{"compound": "reaction Co(iPr-dad)2* → Co(CH3CH(CH3)NCHCNCH(CH3)CH3)(iPr-dad)* + H* on Co/Si-terminated CoSi(100) precovered with 2.6 CH3 per nm²", "system": "1.56 nm² cell, iPr-dad: 1,4-diisopropyl-1,4-diazabutadiene", "method": "rev-vdW-DF2", "remark": "this method missed its lab check on clean surfaces' barriers", "ΔEa,app (covered − clean), with gas-phase reference states [eV]": 0.29}
{"compound": "defect complex of N_O and H near the interface of amorphous Al2O3 on amorphous InGaZnO4", "system": "0.2 Å into the amorphous InGaZnO4 from interface 1", "method": "HISS", "remark": "one site in one model; not checked against measurements", "hydrogen binding energy (positive when bound, relative to the free atom) for a charge-conserving reaction at q = 0 [eV]": 4.45, "dissociation energy for release of a free H atom, EF = E_CBM of a-InGaZnO4 [eV]": 3.80}
{"compound": "α-Al2O3(0001) with mixed termination after chlorination, 5.1 terminal Cl and 5.1 bridging OH per square nanometre", "system": "C atom (in C9H21O3Ti; bonded to 3 H and C; one of 6 alike) of the adsorbed product of the step O-H* + Ti(OiPr)4 → O-Ti(OiPr)3* + iPrOH, coverage 0.73 per nm²", "method": "HSE06 ΔSCF on r2SCAN+rVV10 geometries", "remark": "not checked against measurements; the product may have lower forms", "core-level C 1s binding-energy shift (relative to C bonded to 3 H and C in gaseous Ti(OiPr)4) [eV]": 1.05}
{"compound": "Ge-Ge bond oxidation by HO2⁻ in water (Ge cluster model GeH2(GeH3)-GeH3)", "system": "4 further explicit waters, etchant at 1 mol/L, one-step oxidation", "method": "ωB97M-V/C-PCM//B3LYP-D4", "remark": "this method missed its lab check", "Gibbs free energy of association of the separated reactants into the reactant complex at 25 °C [kJ mol⁻¹]": 24.5, "Gibbs free energy of the product complex relative to the separated reactants at 25 °C [kJ mol⁻¹]": -321.1}
{"compound": "am-Ga2O3", "system": "O atom (bonded to 4 Ga; to 3 Ga without the defect; 2.60 Å from the defect) at an O vacancy holding two H (charge +2; as one H on metal and a hydroxyl; the missing O was bonded to 3 Ga; nearest metals Ga at 1.8 Å, Ga at 1.8 Å, Ga at 2.3 Å, Ga at 2.9 Å and Ga at 3.3 Å)", "method": "HSE06 on r2SCAN geometries", "remark": "such values missed their lab check; a learned potential made the glass", "¹⁷O NMR quadrupolar coupling parameter C_Q [MHz]": -3.84}
{"compound": "bare Co(0001) surface", "system": "surface Co atom (bonded to H and 9 Co, and to O of the adsorbate; 0.1 Å above the adsorbate-free surface's top heavy atom) beside the adsorbed product of the step H2O → OH* + H* (H2O dissociates at a bond to H), coverage 1.19 per nm²", "method": "r2SCAN ΔSCF on r2SCAN+rVV10 geometries", "remark": "its calibration, in a metal, may not carry over; the product may have lower forms; about the mean of a spin-split line", "Co 2p3/2 BE (vs. EF, one-point calibration to experiment) [eV]": 778.37}
{"compound": "N6 Ta5", "space_group": "P6_3/mcm, #193", "system": "lanthanum at an interstitial site", "method": "optB86b-vdW on r2SCAN geometries", "remark": "not checked against measurements", "solution energy of La relative to bulk La [eV]": 2.05}
{"compound": "N on O's site near the interface of amorphous Al2O3 on amorphous InGa3Zn2O8", "system": "5.2 Å into the amorphous Al2O3 from interface 1, at a site bonded to 4 Al", "method": "hybrid DFT (HSE06)", "remark": "one site in one model", "integrated spin density in charge state +4 [Bohr magnetons]": 1, "closest-neighbor bond length of the N atom, to O, charge state +4 [Å]": 1.133, "partial charge of the nitrogen atom from intrinsic atomic orbitals, charge state +4 [e]": 0.18, "largest Hirshfeld atomic magnetic moment, on N, in charge state +4 [Bohr magnetons]": 0.49}
{"compound": "initially bare In0.5Ga0.5As(110), after adsorbing 5.5 Cl per nm²", "system": "reaction 1/2 Cl2(g) → Cl(surface), 1.46 nm² cell", "method": "r2SCAN+rVV10", "remark": "this method missed its lab check on metals; a rebuilt layer, which a real surface needn't reach; the alloy is an ordered stand-in", "average ΔE of reaction over the coverage range from zero to the present coverage [eV]": -1.96, "mean energy of reaction for raising the coverage from 4.1 per nm² to this value [eV]": -2.10}
{"compound": "cuprite (Cu2O)", "system": "nitrogen substitutional on oxygen, net spin 2 μB at charge +1 and 1 μB at charge 0", "method": "DD-r2SCAN", "remark": "the carrier changes its orbital on the way; such barriers missed their lab check, and real ones can be far lower", "Marcus activation energy for hole capture by the defect in charge state 0 [eV]": 0.01}
{"compound": "diamond (C)", "system": "substitutional tin dopant paired with hydrogen at an interstitial site, net spin 1 μB at charge 0 and 0 μB at charge -1", "method": "HISS", "remark": "the pair isn't bound at some charges; this method missed its lab check", "(0/-1) thermodynamic transition level above the valence band edge [eV]": 4.29, "(0/-1) thermodynamic transition level below the conduction band edge [eV]": 1.73}
{"compound": "ordered Mg0.125Zn0.875Se", "space_group": "F-43m, #216", "system": "germanium substitutional on magnesium, an ordered alloy", "method": "r2SCAN with HSE06 band edges", "remark": "a further charge may be stable", "q_max (stable charge states) [e]": 2, "minimum stable charge state [e]": 0.00}
{"compound": "gas-phase dissociative ionization e⁻ + W(CO)4(PMe3) → W(CO)3(PMe3) + CO⁺ + 2 e⁻", "method": "ωB97M-V//ωB97X-D3(BJ)", "remark": "not checked against measurements", "reaction threshold energy from thermochemistry at 0 K [eV]": 16.10}
{"compound": "amorphous In-Ga mixed oxide with a molar In-to-Ga ratio of 1:1", "system": "O atom (bonded to 1 In and 2 Ga; 3.18 Å from the defect) at an O vacancy holding two H (charge +2; as one H on metal and a hydroxyl; the missing O was bonded to 3 Ga; nearest metals Ga at 1.9 Å, Ga at 2.0 Å, Ga at 2.4 Å, In at 3.3 Å and Ga at 3.3 Å)", "method": "DFT (r2SCAN)", "remark": "not checked against measurements; a learned potential made the glass; without the cell's charged background, about 0.2 eV higher per unit of positive charge; with the core hole its sign may differ", "initial-state O 1s binding energy relative to the average for oxygen in the defect-free film [eV]": 0.11, "defect-induced initial-state shift in the O 1s binding energy of the same atom [eV]": 0.00}
{"compound": "TaB2", "space_group": "P6/mmm", "system": "Ga migration by the vacancy mechanism, on Ta's site, paired with a vacancy of Ta", "method": "DFT (r2SCAN)", "remark": "not checked against measurements; the ideal crystal is unstable in this method; activation energies built on it missed their lab check", "activation energy for migration within the (001) plane [eV]": 4.64, "upper bound on the barrier to 3D long-range migration, Em [eV]": 7.28, "maximum saddle-point energy of the dopant-moving jumps, with the lowest dopant–vacancy pair as zero [eV]": 4.64}
{"compound": "reaction Pt(CH3)3(Cp)* → Pt(CH2)(CH3)2(Cp)* + H* on Si-terminated PtSi(011) (axes b < a < c) precovered with 17.7 Pt per nm²", "system": "1.58 nm² cell", "method": "optB88-vdW//rev-vdW-DF2", "remark": "the same calculation in rev-vdW-DF2 missed its lab check on clean surfaces' barriers; an adsorbed state may be short-lived; the barrier may be far too high, as the path may not begin at the reactant's lowest pose", "activation barrier relative to the adsorbed reactant [eV]": 0.79}
{"compound": "CCCHCCF2* → CCCHCCF* + F*, Al/Cu-terminated θ-CuAl2(101)", "method": "rev-vdW-DF2", "remark": "not checked against measurements", "ΔrE for separately adsorbed species [eV]": -1.42}
{"compound": "As2 Se3", "space_group": "C2/m, #12", "system": "palladium substitutional on arsenic, on the 4i site with 3 Se neighbours at a mean 2.47 Å", "method": "r2SCAN+rVV10", "closest palladium–arsenic distance, charge state -3 [Å]": 2.37, "off-center displacement of Pd (charge state -3) [Å]": 0.94}
{"compound": "amorphous InGaZnO4 slab bearing 6.9 OH per square nanometer of surface", "system": "band of the O-H stretch of weakly hydrogen-bonded OH bonded to Ga and In (one mode per cell) at the reacting site after the step O-H* + Si(OEt)4 → O-Si(OEt)3* + EtOH, 1.2 nm² cell", "method": "rev-vdW-DF2", "remark": "such values missed their lab check in r2SCAN+rVV10; one small patch, and a learned potential made the glass; the product may have lower forms", "harmonic vibrational wavenumber ν̃ [cm-1]": 3614}
{"compound": "gaseous CoI(CO)2", "system": "name: dicarbonyliodocobalt", "method": "G0W0@ωB97X-D3(BJ)//ωB97X-D3(BJ)", "remark": "not checked against measurements", "binding energy of occupied level 19, counted from the highest, with levels of like energy grouped [eV]": 36.3}
{"compound": "reaction TaFCl4(g) + e⁻ → TaCl4(g) + F⁻(g)", "method": "CCSD(T)//ωB97X-D3(BJ)", "remark": "not checked against measurements", "reaction threshold energy from thermochemistry at 0 K [eV]": 2.02}
{"compound": "second transition structure along the aqueous reaction pathway for water-induced Ge–O scission in SiGe modeled as a GeH2(SiH3)-OH cluster", "system": "3 further explicit waters, in pure water, associative path; at this point: Ge-O breaks and 2 H transfers", "method": "B3LYP-D4/C-PCM", "Ge(central)–O(leaving) bond length [Å]": 2.257, "absolute value of the imaginary frequency [cm-1]": 289}
{"compound": "adsorbate-free TiN(100)", "system": "band of the C-H stretch of CH3 bonded to Si (2 modes per cell) at the reacting site after the step SiMe3Cl → SiMe3* + Cl*, 1.2 nm² cell", "method": "r2SCAN+rVV10", "remark": "not checked against measurements; the product may have lower forms", "surface-normal component of the infrared intensity per cell [km/mol]": 5.7}
{"compound": "4H-SiC", "space_group": "P63mc", "system": "Al on Si's site next to C on Si's site, 4H polytype, charge 0, spin 1/2, on the quasi-cubic site of Si and the quasi-cubic site of Si, about C1 symmetry", "method": "r2SCAN on HSE06 geometries", "total aluminum spin population [electrons]": 0.04, "total carbon spin population [electrons]": 0.94, "total silicon spin population [electrons]": 0.03}